DFT results

1. tetragonal Mn8Co10NiPd [No. 139]: DFT-PBEsol enthalpy of formation 0.08 eV per atom
2. orthorhombic InGaSeS [No. 46]: SCAN+rVV10 (remark: doubtful: it includes the strain energy of another functional's geometry) enthalpy of formation -0.58 eV per atom
3. orthorhombic MgZnAg4Si2S8 [No. 38]: DFT-r2SCAN enthalpy of formation -0.68 eV per atom
4. hexagonal ScUCo3Ge [No. 186]: AM05 enthalpy of formation -0.41 eV per atom
5. Co3Cu3Ni2 [P2/m]: SevenNet-l3i5 (machine-learned potential) enthalpy of formation 0.06 eV per atom
6. monoclinic Sn4SeS3Te4 [No. 8]: MACE-MPA-0 (machine-learned potential) (remark: doubtful: it includes the strain energy of another functional's geometry) enthalpy of formation -0.19 eV per atom
7. tetragonal ZrTi2AgN [No. 123]: DFT-HSE06 enthalpy of formation -0.80 eV per atom
8. monoclinic Ti2Nb3Ru5 [No. 12]: SevenNet-l3i5 (machine-learned potential) enthalpy of formation -0.42 eV per atom
9. orthorhombic Fe3NiB2 [No. 42]: DFT-PBEsol enthalpy of formation -0.33 eV per atom
10. monoclinic Li6Ce2BiAs3 [No. 8]: PET-OMat-S (machine-learned potential) enthalpy of formation -0.86 eV per atom
11. cubic Fe4SiGe3 [No. 229]: DFT-PBEsol enthalpy of formation -0.20 eV per atom
12. Zr2SSe3 [Pmn21], sheet, 1 layer: PET-MAD-S 1.6+D3(BJ) (machine-learned potential) enthalpy of formation -1.57 eV per atom